Calculated properties

In2Ga2AlAs5 (space group F222), Imm2 order with 0% unlike pairs by PBEsol+D3(BJ) (remark: doubtful: it includes the strain energy of another functional's geometry) => total energy minus that of the Imm2 configuration in which 40% of pairs are unlike 2.166 meV/atom